At the r2SCAN on HSE06 geometries level, a Tc interstitial in diamond cubic silicon [No. 227] (charge 0, spin 1/2, about D2d symmetry, nucleus: Si with 4 Si at 2.35 to 2.39 Å and 1 Tc at 2.74 Å, 2.74 Å from the atom with the most spin, mean of 4 alike) (remark: sensitive to the k-mesh) shows a Voronoi spin population of the atom of 0.002 electrons.